A (1 0 1) slab of tetragonal MgY8S4 (magnesium yttrium sulfide) in I4/m (3.7 Å slab) was studied in HSE06 (remark: doubtful: it includes the strain energy of another functional's geometry), where its specific surface energy equals 1.21 J/m^2.
Within HSE06, the (110) surface of Mg2AuAg in Fm-3m (13.8 Å film) (remark: doubtful: it includes the strain energy of another functional's geometry) is found to have a specific surface energy of 0.93 J/m^2.
The (10-10) surface of Zr6GeBi2 in P-62m (13.2 Å film) was studied in HSE06 (remark: doubtful: it includes the strain energy of another functional's geometry), where its specific surface energy equals 1.41 J/m^2.
A (1 1 0) slab of tetragonal Hf5Se4 (hafnium selenide) in I4/m (21.9 Å slab) was studied in PBEsol, where its specific surface energy equals 0.71 J/m^2.
The (010) surface of Hf3Zr6N in Cmc21 (8.4 Å film) was studied in r2SCAN+SOC, where its specific surface energy equals 1.86 J/m^2.
The (11-20) surface of BaPdO3 in P63mc (8.5 Å film) was studied in PBEsol, where its specific surface energy equals 0.74 J/m^2.
A (11-20) slab of rhombohedral YHfP2 (yttrium hafnium phosphide) in R-3m (7.6 Å slab) was studied in LDA (remark: doubtful: it includes the strain energy of another functional's geometry), where its specific surface energy equals 1.77 J/m^2.
Within r2SCAN-L, a (1 0 1) slab of tetragonal Sc-Ta-Ga compound ScTa2Ga4 in I4/mmm (12.6 Å slab) (remark: doubtful: it includes the strain energy of another functional's geometry) is found to have a specific surface energy of 1.52 J/m^2.